Compound, Case, Method, Result
β-Ga2O3, "complex of an O interstitial and a Si-on-Ga substitution (O_i–Si_Ga), q = +1, Ga (4-fold) and O (3-fold) sites, Cs symmetry", RPBE at r2SCAN's lattice, mean separation of the defect's silicon atom from 4 neighbouring oxygen atoms 1.646 Å; O–O bond length at the defect 1.445 Å
monoclinic ZrO2, "complex of a Si-on-Zr substitution and a Si-on-Zr substitution (SiZr–SiZr), q = +1, point group C1", PBEsol at r2SCAN's lattice, "mean Si–O distance (4 O neighbours) at the defect Si with the shorter distance to its nearest O, 72-site cell, 1 k-point 1.661 Å; mean silicon–oxygen neighbour distance (3 neighbours), defect's Si lying farther from its nearest O, 72-site cell, single-k-point sampling 1.801 Å"